Simulation summary

LiBeP (space group P4/nmm) by r²SCAN => strongest infrared line 430 cm-1, strongest infrared line's intensity 1037 km/mol, total infrared intensity 1804 km/mol, highest polar longitudinal frequency 638 cm-1
rhombohedral Ba₂TeSe (space group R3̄m) by r2SCAN+rVV10 and r2SCAN => strongest infrared line 106 cm-1, strongest infrared line's intensity 398 km/mol, total infrared intensity 668 km/mol, highest polar longitudinal frequency 159 cm-1
rhombohedral ZnMn₃O₇ (space group R3̄) by r2SCAN+U and HSE06 => strongest infrared line 454 cm-1, strongest infrared line's intensity 4157 km/mol, total infrared intensity 10088 km/mol, highest polar longitudinal frequency 732 cm-1
monoclinic Co₂VO₃(PO₄) (space group Cm) by r2SCAN+U and HSE06 => strongest infrared line 801 cm-1, strongest infrared line's intensity 1755 km/mol, total infrared intensity 11180 km/mol, highest polar longitudinal frequency 1155 cm-1